First-principles data

PBEsol+D3(BJ) run on ordered Sn0.5Si0.25Ge0.25SSe (C2, No. 5) (remark: doubtful: it includes the strain energy of another functional's geometry) finished: energy of mixing from SnGeS2Se2 and SnSiS2Se2 in the C2 structure = 0.646 meV/atom